First-principles data

rev-vdW-DF2 predicts that AlH(CH3) adsorbed on Al/Ni-terminated NiAl(110) precovered with 7.5 CH3 per nm² (0.94 nm² cell) (remark: the layer rearranges into a lower form than its reference) has a shortest bond from adsorbate Al to surface Ni of 2.35 Å, a shortest bond from adsorbate Al to surface Al of 2.71 Å, a shortest bond from adsorbate H to surface Ni of 1.54 Å, a Al-C bond length within the adsorbate of 1.97 Å, a C-H bond length within the adsorbate of 1.10 Å and a Al-H bond length within the adsorbate of 1.84 Å.